Computed values

formula  case  functional  remark  result
aminated (001) surface of monoclinic HfO2 with bridging NH2 and OH densities of 3.8 and 3.8 nm⁻², respectively  reaction O-H* + Hf(NMe2)4 → O-Hf(NMe2)3* + HNMe2 (Hf(NMe2)4 = tetrakis(dimethylamido)hafnium), 1.06 nm² periodic slab model  optB88-vdW//r2SCAN+rVV10  r2SCAN+rVV10 missed its lab check on barriers; a lower path may exist; crowded by its periodic images; the slab has a lower form  activation barrier relative to the adsorbed state 0.22 eV; transition-state level, with the zero of energy at the separated reactants -1.15 eV
bare W(110)  tetrakis(dimethylamido)hafnium adsorbed on a full inhibitor layer of aniline (bound by aniline → C6H6N* + ½ H2; 2.7 per nm²), 1.48 nm² cell, gas at 10 Pa  transition-state theory on optB88-vdW//r2SCAN+rVV10  not checked against measurements; with estimated vibrations  log10 of the equilibrium site occupancy (fraction of sites) by the intact molecule at 250 °C, neglecting reactions -5.3
bare TiN(100) slab  reaction Ru(EtCp)2 → C14H17Ru* + H* (by C-H scission, on the surface's metal atoms; Ru(EtCp)2 = bis(ethylcyclopentadienyl)ruthenium) at a full inhibitor layer of p-toluidine (bound by toluidine → C7H8N* + ½ H2; 5.6 per nm²), supercell area 1.78 nm², p_gas = 10 Pa  transition-state theory on r2SCAN+rVV10  not checked against measurements; a surface atom is drawn up, over an unknown barrier; from a constrained structure, not a true saddle; its electronic state is in doubt; with estimated vibrations  Arrhenius activation energy referenced to the adsorbed state at 250 °C 7.00 eV; log10(ν / s⁻¹) of the reaction out of the adsorbed state at 250 °C 13.5; base-10 logarithm of the unimolecular rate constant from the adsorbed state in s⁻¹ at 250 °C -54.0; base-10 logarithm of the reactive sticking coefficient, 250 °C -67.8
amorphous SiO2 with 4.1 OH/nm²  reaction O-H* + HfCl4 → O-HfCl3* + HCl at a full inhibitor layer of benzoic acid (bound by PhCOOH + OH* → C7H5O2* + H2O; 3.4 per nm²), less one molecule per cell,, 1.45 nm² periodic slab model  HSE06-D3(BJ)//r2SCAN+rVV10  not checked against measurements; one patch of a glass that a learned potential made; the slab has a lower form  transition-state level, with the zero of energy at the separated reactants -0.47 eV; activation barrier relative to the adsorbed state 1.15 eV; shift of the transition-state energy by the inhibitor, inhibited less uninhibited surface, each at its best site 0.27 eV; ΔE_rxn (separated reactants → adsorbed products) -0.48 eV; overall energy change of reaction from isolated reactants to isolated products -0.73 eV
Ru(0001), with a quarter layer of O in hcp hollows (2×2)  MoCl5 adsorbed, 1.01 nm² cell  transition-state theory on r2SCAN+rVV10  not checked against measurements  molecular desorption activation energy from the local Arrhenius slope at 250 °C 4.14 eV; log10 of the prefactor of molecular desorption in s⁻¹ at 250 °C 18.5; decadic logarithm of the molecular desorption rate constant in s⁻¹ at 150 °C -30.9; decadic logarithm of the molecular desorption rate constant in s⁻¹ at 250 °C -21.4; decadic logarithm of the molecular desorption rate constant in s⁻¹ at 350 °C -15.0; decadic logarithm of the molecular desorption rate constant in s⁻¹ at 450 °C -10.4
amorphous Al2O3 with 7.2 OH/nm²  reaction O-H* + MoCl5 → O-MoCl4* + HCl at a full inhibitor layer of (dimethylamino)dimethyl(3,3,3-trifluoropropyl)silane (bound by SiMe2(C2H4CF3)(NMe2) + H* → SiC5H10F3* + C2H7N; 1.8 per nm²), 1.11 nm² periodic slab model  HSE06-D3(BJ)//r2SCAN+rVV10  not checked against measurements; an unconfirmed saddle; one patch of a glass that a learned potential made; the slab has a lower form  transition-state level, with the zero of energy at the separated reactants 0.27 eV; activation barrier relative to the adsorbed state 1.16 eV; shift of the transition-state energy by the inhibitor, inhibited less uninhibited surface, each at its best site 1.72 eV
Cu(111) (clean surface)  reaction Ru(EtCp)2 → Ru(EtCp)* + EtCp* (Ru(EtCp)2 = bis(ethylcyclopentadienyl)ruthenium) at a full inhibitor layer of butylsilane (bound by SiH3(nBu) → SiC4H11* + ½ H2; 6.1 per nm²), supercell area 1.48 nm², p_gas = 10 Pa  transition-state theory on r2SCAN+rVV10  not checked against measurements; a surface atom is drawn up, over an unknown barrier; from a constrained structure, not a true saddle; its electronic state is in doubt; the final products' energy is unknown; with estimated vibrations  log10 of the site-normalized net reaction rate in s⁻¹ at 150 °C, with competing channels neglected -61.0; log10 of the site-normalized net reaction rate in s⁻¹ at 250 °C, with competing channels neglected -49.5; log10 of the site-normalized net reaction rate in s⁻¹ at 350 °C, with competing channels neglected -41.6
amorphous InGaZnO4 with 6.9 OH per nm²  bis(cyclopentadienyl)ruthenium adsorbed, 1.16 nm² cell  transition-state theory on ωB97M-V//r2SCAN+rVV10  not checked against measurements; one patch of a glass that a learned potential made; the slab has a lower form  molecular desorption activation energy from the local Arrhenius slope at 250 °C 0.91 eV; decadic logarithm of the molecular desorption rate constant in s⁻¹ at 150 °C 5.7; decadic logarithm of the molecular desorption rate constant in s⁻¹ at 250 °C 7.8; decadic logarithm of the molecular desorption rate constant in s⁻¹ at 350 °C 9.2; decadic logarithm of the molecular desorption rate constant in s⁻¹ at 450 °C 10.1
amorphous Si3N4 with 4.3 NH2 and 4.3 NH per nm²  reaction N-H* + Co(iPr-amd)2 → N-Co(iPr-amd)* + HiPr-amd (Co(iPr-amd)2 = bis(N,N'-diisopropylacetamidinato)cobalt), 2.33 nm² cell  ωB97M-V//r2SCAN+rVV10  not checked against measurements; its edge-sharing tetrahedra may be unusually reactive; one patch of a glass that a learned potential made; the slab has a lower form  ΔE_rxn (separated reactants → adsorbed products) -1.33 eV; overall energy change of reaction from isolated reactants to isolated products -0.18 eV; overall reaction energy, separated reactants to separated products (annealed surface) -0.30 eV; reaction energy for desorption of the gaseous product 1.14 eV